wurtzite CuCl [P63mc], (10-10) surface, 6.6 Å film / DFT (PBE) / electron affinity: 4.02 eV
Al₂Ti, thin (010)-oriented layer, about 12 Å thick / DFT (PBEsol) / a-axis lattice constant: 3.903 Å / lattice parameter b: 3.975 Å / mean NN distance: 2.708 Å / z_max − z_min of the atomic positions: 10.26 Å